DFT results

Al(C2H5)(CH3)(ads) on Al3Ta(110) with Al termination / RPBE//rev-vdW-DF2 (remark: the same calculation in rev-vdW-DF2 missed its lab check) / E_f [reference phases: Al(s), CH4(g), H2(g)] 2.24 eV
fluorine interstitial in low-density a-InGaZnO4 with a density of 5.53 g cm⁻³, site of a threefold-coordinated fluoride anion at charge -1, F bound to In at 2.20 and 2.20 Å and Zn at 2.30 Å, EF at the bottom of the conduction band, ½F2 reference / HSE06 (remark: a learned potential made the glass; not checked against measurements; one site in one model) / defect formation energy, q = -1 -3.20 eV
CH2CHCH(ads) on Si-terminated TiSi2(111), C54 phase / rev-vdW-DF2 (remark: this method missed its lab check) / formation energy relative to CH4(g) and H2(g) 2.72 eV
Pt(MeCp)(CH3) adsorbed on Pt(111) / r2SCAN+rVV10//rev-vdW-DF2 (remark: the same calculation in rev-vdW-DF2 missed its lab check) / E_f [reference phases: Pt(s), CH4(g), H2(g)] 5.96 eV
CH adsorbate on Mo(111) / rev-vdW-DF2 (remark: this method missed its lab check) / formation energy relative to CH4(g) and H2(g) 0.56 eV
BCl2 adsorbed on B-precovered Ru(0001) with 23.6 B atoms per nm², cell cross-section 1.02 nm^2 / rev-vdW-DF2 (remark: this method missed its lab check on clean surfaces; the layer has a lower arrangement that the search missed; the search may have missed a lower arrangement of the layer) / formation energy relative to HCl(g), BH3(g) and H2(g) -3.05 eV
oxygen vacancy (V_O) in amorphous indium gallium zinc oxide with In:Ga:Zn = 1:1:4, O coordination 1 Ga + 3 Zn, mean of 3 sites, Fermi level at EC, versus ½O2 / HSE06 (remark: a learned potential made the glass; not checked against measurements) / defect formation energy, q = +2 3.15 eV
Co(CH3C(O)CHC(CH2)O)(acac) adsorbed on Co/Si-terminated CoSi(100), acac: acetylacetonate / optB88-vdW//rev-vdW-DF2 (remark: the same calculation in rev-vdW-DF2 missed its lab check) / formation energy ΔEf with respect to solid cobalt and gaseous CH4, H2O and H2 8.49 eV
CH3CH(CH3)NCCH3(ads) on CoSi2(111) with Si termination / optB88-vdW//rev-vdW-DF2 (remark: the same calculation in rev-vdW-DF2 missed its lab check) / formation energy relative to CH4(g), NH3(g) and H2(g) 3.17 eV
(N2)_i in a-GaZnO (Ga:Zn = 2:1), next to a cavity, relaxed structure at charge 0: N2 molecule bound to Zn through one N at 2.34 Å, other N not metal-bound, EF at CBM, vs. N2(g) / HISS (remark: a learned potential made the glass; not checked against measurements; without dispersion; one site in one model) / defect formation energy, q = 0 0.81 eV
cyclo-CH2CHCHCHCH2CHCHCH adsorption structure on Rh(111) / r2SCAN+rVV10//rev-vdW-DF2 (remark: the same calculation in rev-vdW-DF2 missed its lab check; the slab's lower magnetic state isn't used) / formation energy relative to CH4(g) and H2(g) 6.71 eV
O vacancy occupied by a single H atom in amorphous In-Ga-Zn-O (In:Ga:Zn = 2:1:3), averaged over sites, Fermi level at EC, chemical potentials from ½O2 and ½H2 / HISS (remark: a learned potential made the glass; not checked against measurements; some of its traps are shallow in r2SCAN, and may ionise in a larger cell) / defect formation energy, q = -1 4.49 eV
F on O's site in amorphous In-Ga oxide (In:Ga = 1:1), at an O site originally bonded to Ga at 1.83 Å, In at 2.11 Å, In at 2.16 Å, Fermi level at the conduction band minimum, against ½F2 and ½O2 / DD-PBE0 (remark: a learned potential made the glass; not checked against measurements; one site in one model) / defect formation energy, q = +1 -0.12 eV
interstitial C near the interface of SiO2 on 4H-SiC(11-20), 0.9 Å into the 4H-SiC from interface 1, bonded to 1 C + 2 Si at charge +2, bonded to 1 C + 3 Si at charge -2, Fermi level at the VBM of 4H-SiC, against graphite / HSE06 (remark: one site in one model; the defect moves or rebonds away from this site; not checked against measurements) / formation energy (q = +2) 2.23 eV / formation energy (q = +1) 2.17 eV
interstitial H atom in the vicinity of the a-HfO2/a-InGa3Zn2O8 interface, depth of 1.2 Å in amorphous InGa3Zn2O8 from interface 2, 1 O neighbor(s) in charge state +1, 2 Zn neighbor(s) in charge state -1, EF = E_VBM of a-InGa3Zn2O8, referenced to molecular H2 / HISS (remark: one site in one model; not checked against measurements) / formation energy (q = +1) -3.88 eV
adsorbed H atom on the mixed Al–Ni termination of NiAl(110) in the presence of preadsorbed O (10.7 atoms nm⁻²), cell cross-section 0.94 nm^2 / rev-vdW-DF2 (remark: this method missed its lab check on clean surfaces; the surface itself rearranges) / ΔEf (vs. H2(g)) -0.41 eV / adsorption energy difference from the bare surface (positive if weaker) -0.11 eV
cyclo[CCHCHCHCHCH] adsorbed on Si-terminated tetragonal MoSi2(112) precovered with 16.9 Si per nm², 1.24 nm² cell / optB88-vdW//rev-vdW-DF2 (remark: the same calculation in rev-vdW-DF2 missed its lab check on clean surfaces; the surface itself rearranges; the layer rearranges into a lower form than its reference; the layer has a lower arrangement that the search missed) / formation energy relative to CH4(g) and H2(g) 5.37 eV / adsorption energy difference from the bare surface (positive if weaker) -0.17 eV
F on O's site in amorphous In-Ga-Zn oxide (In:Ga:Zn = 2:2:1), at an O site originally bonded to Zn at 1.91 Å, In at 2.14 Å, In at 2.18 Å, In at 2.25 Å, Fermi level at the conduction band minimum, against ½F2 and ½O2 / HSE06 (remark: a learned potential made the glass; not checked against measurements; one site in one model) / defect formation energy, q = +1 -1.29 eV
CHCHCHC adsorbed on Si-terminated ZrSi2(021) (axes c < a < b) / RPBE//rev-vdW-DF2 (remark: the same calculation in rev-vdW-DF2 missed its lab check) / formation energy relative to CH4(g) and H2(g) 5.65 eV
CH3N(CH2)CH2 adsorbed on the Al/Ir-terminated IrAl(110) surface / optB88-vdW//rev-vdW-DF2 (remark: the same calculation in rev-vdW-DF2 missed its lab check) / formation energy relative to CH4(g), NH3(g) and H2(g) 1.98 eV
N on O's site in amorphous In-Ga-Zn oxide (In:Ga:Zn = 3:1:2), at an O site originally bonded to Ga at 1.88 Å, Zn at 2.01 Å, In at 2.10 Å, In at 2.16 Å, Fermi level at the conduction band minimum, against ½N2 and ½O2 / HISS (remark: a learned potential made the glass; not checked against measurements, and a related check on crystals missed; a single hole may be bound too weakly; one site in one model; may include the glass's own relaxation) / defect formation energy, q = 0 4.82 eV
BH2 adsorbate on Cu(111) / rev-vdW-DF2 (remark: this method missed its lab check) / formation energy relative to BH3(g) and H2(g) -0.76 eV
(O2)_i in a-InGaO (In:Ga = 2:1), EF at CBM, vs. O2(g), site bordering a void, molecular O2 with S = 1 for q = 0, one O without metal bonds, the other with O–In bond length 2.62 Å / r2SCAN (remark: a learned potential made the glass; not checked against measurements, and a related check on crystals missed; without dispersion; one site in one model) / defect formation energy, q = 0 1.52 eV / defect formation energy, q = -1 1.05 eV / defect formation energy, q = -2 0.51 eV
CH3C(CH)CH3 adsorbate on Ir(111) / r2SCAN+rVV10//rev-vdW-DF2 (remark: the same calculation in rev-vdW-DF2 missed its lab check; some starts fell apart, so it may be short-lived) / formation energy relative to CH4(g) and H2(g) 2.46 eV
Hf(NH)I adsorbed on Hf/N-terminated HfN(100) / RPBE//rev-vdW-DF2 (remark: the same calculation in rev-vdW-DF2 missed its lab check; the program warned about an electronic state) / formation energy ΔEf with respect to solid hafnium and gaseous HI, NH3 and H2 -2.45 eV
substitutional nitrogen impurity (N_O) in an amorphous oxide of In and Zn in the atomic ratio 1:2, O site initially coordinated by four Zn (1.88, 1.92, 1.94, 2.12 Å), Fermi level at the CBM, chemical potentials from ½N2 and ½O2 / r2SCAN (remark: a learned potential made the glass; not checked against measurements, and a related check on crystals missed; a single hole may be bound too weakly; one site in one model) / defect formation energy, q = 0 4.47 eV
interstitial Cl in amorphous In-Ga-Zn oxide (In:Ga:Zn = 5:1:6), at a site where it rests at charge -1 as a chloride ion, with Cl bonded to Zn at 2.31 Å, Zn at 2.37 Å, In at 2.98 Å, Fermi level at the conduction band minimum, against ½Cl2 / DD-PBE0 (remark: a learned potential made the glass; not checked against measurements; one site in one model) / defect formation energy, q = -1 -1.02 eV
F_i defect in amorphous In-Zn oxide, cation ratio In:Zn = 1:3, site occupied as fluoride at defect charge -1, F sitting 2.04 and 2.36 Å from two Zn cations and 2.31 Å from one In, electron chemical potential at the CBM, ½F2 reference state / DD-PBE0 (remark: a learned potential made the glass; not checked against measurements; one site in one model) / defect formation energy, q = -1 -3.21 eV
an N vacancy near the interface of SiO2 on Si3N4, 0.7 Å into the amorphous Si3N4 from interface 1, at a site bonded to 3 Si, Fermi level at the VBM of amorphous Si3N4, against N2 molecules / r2SCAN (remark: one site in one model; the defect moves or rebonds away from this site; not checked against measurements) / formation energy (q = +1) 2.04 eV
interstitial O in amorphous In-Ga-Zn oxide (In:Ga:Zn = 10:1:1), at a site where it rests at charge 0 as a peroxide ion, with O bonded to In at 2.28 Å, In at 2.28 Å, and O bonded to Ga at 1.92 Å, In at 2.23 Å, In at 2.60 Å, Fermi level at the conduction band minimum, against ½O2 / DD-PBE0 (remark: a learned potential made the glass; not checked against measurements, and a related check on crystals missed; one site in one model; includes a lasting rearrangement of the glass) / defect formation energy, q = -2 -0.84 eV
Ti(C2H5)Br3(ads) on Al3Ti(110) with Al termination / RPBE//rev-vdW-DF2 (remark: the same calculation in rev-vdW-DF2 missed its lab check) / formation energy ΔEf with respect to solid titanium and gaseous HBr, CH4 and H2 -2.74 eV
iPr-amd adsorbed on Ni/Si-terminated NiSi(111), iPr-amd: N,N'-diisopropylacetamidinate / optB88-vdW//rev-vdW-DF2 (remark: the same calculation in rev-vdW-DF2 missed its lab check) / formation energy relative to CH4(g), NH3(g) and H2(g) 4.39 eV